Computed values

compound  symmetry  system  functional  remark  result
Al2B4N5P  R3  sheet, 1 layer  PBEsol+D3  doubtful: it includes the strain energy of another functional's geometry  formation energy from the elements -0.71 eV/atom
ZnCd2Te3  No. 5  -  r2SCAN+D4  -  hole effective mass (harmonic mean over directions) 0.236 mₑ
SnSi6C(010)  No. 8  5.5 Å film  HSEsol  -  ionization energy 5.15 eV
Ga2GeO5  No. 58  Be_Ga defect (6-fold site), 1 in 8  HSE06  -  calculated ε(lowest unoccupied) − ε(highest occupied) 2.876 eV; net μ_spin per cell 1 μ_B; largest atomic spin magnetic moment 0.746 μ_B
LiNbO3-type magnesium titanate  No. 161  Ge_Mg defect, 1 in 8  r2SCAN+D3(BJ)-ATM  -  substitutional energy 5.37 eV
In2Pt4YCa(11-20)  No. 187  4.5 Å film  PBEsol  -  work function Φ 3.93 eV
CaAuBiSe3  P21/m  (001) surface, 9.5 Å film  HSEsol  -  CBM depth below vacuum 4.50 eV
AlCo2Mn  -  (110)-cut slab, about 10 Å thick  LDA  -  work function Φ 4.84 eV
Pb4Sn2Mg2Te3S5  P1  -  PBEsol  -  formation energy from the elements -0.56 eV/atom
Ca3Cu2Zn2Sb4  P-3m1  Li substituting for Zn, 1 in 6  r2SCAN  -  electronic density of states near the Fermi level (within about 0.4 eV) 0.140 states/eV per atom
Ir3Rh2  I4/mmm  (110) surface, 7.6 Å film  PBEsol  -  work function Φ 5.52 eV
CuMgP  No. 216  -  optB88-vdW  doubtful: it includes the strain energy of another functional's geometry  formation energy from the elements -0.37 eV/atom
GaPd2Y(100)  No. 62  7.3 Å film  r2SCAN  -  surface energy σ 1.58 J/m²
Bi3Sb2Se2  No. 2  -  LDA  -  calculated bandgap 0.00 eV
Pd2Pt5Nb  No. 139  Nb_Pd⁰ defect, 32-atom cell  HSE06  -  electronic density of states near the Fermi level (within about 0.4 eV) 0.540 states/eV per atom
BiSn2Au6Sb3  No. 38  -  r2SCAN+SOC  doubtful: it includes the strain energy of another functional's geometry  formation energy from the elements -0.04 eV/atom
Ni5GeS2  No. 139  -  r2SCAN  doubtful: it includes the strain energy of another functional's geometry  formation energy from the elements -0.38 eV/atom
Ru4ScZr5Mg2  No. 139  -  r2SCAN  -  density ρ 7.088 g/cm³; mean nearest-neighbour distance 2.841 Å; length of lattice vector a 4.661 Å; c 20.57 Å; mean bond length at the Sc site for 4-fold coordination 2.860 Å; mean bond length at the Zr site for 4-fold coordination 2.803 Å
In3N2As  No. 156  S_N defect (site 1 of 2), 1 in 8  r2SCAN+D3(BJ)-ATM  -  electronic density of states near the Fermi level (within about 0.4 eV) 0.135 states/eV per atom
RhInO3 perovskite(100)  -  5.4 Å film  HSE06  -  ionization energy 6.06 eV
double perovskite TiNiLa2O6(010)  -  5.5 Å film  r2SCAN+rVV10  -  CBM depth below vacuum 3.05 eV
Ti2CrCo  Fm-3m  -  PBEsol  without LO-TO splitting  highest phonon wavenumber at q = 0 (without LO–TO splitting) 285 cm⁻¹
In4Ir5Fe  No. 123  -  HSE06  -  net magnetization 0.44 μB per atom
In2AuPd  -  (110)-cut slab, about 12 Å thick, with Cu for the outermost In  HSE06  -  work function Φ 4.65 eV
In4Sr3Ge2(010)  No. 12  9.2 Å film  PET-OMAD-S (machine-learned potential)  -  surface energy σ 0.70 J/m²
CaAl2Si2-type Mg2BaAs2(11-20)  -  13.4 Å film  HSE12s+SOC  doubtful: it includes the strain energy of another functional's geometry  surface energy σ 0.72 J/m²
In2Cu3Pd4(010)  No. 12  4.0 Å film  r2SCAN  -  surface energy σ 1.39 J/m²
CuPd2Ca2(100)  No. 71  8.5 Å film  PET-OMAD-S (machine-learned potential)  -  surface energy σ 1.05 J/m²
AgAu4La2Ge3  No. 115  Ag_Au⁰ defect (site 3 of 3), 30-atom cell, from the pure elements  PBEsol  -  E_f 0.63 eV
TaNb3Mo  P-1  (010) surface, 10.3 Å film  optPBE-vdW  -  electronic density of states near the Fermi level (within about 0.2 eV) 1.084 states/eV per atom
CrN  I4/m  W substituting for Cr, 1 in 12  PBEsol  -  substitutional energy 0.72 eV
Hf4RhPd  Cmmm  -  HSE06  doubtful: it includes the strain energy of another functional's geometry  formation energy from the elements -0.64 eV/atom